Simulation summary

PBEsol gives Ti8VReOs2B12 (P2/m) a calculated energy band gap of 0.00 eV.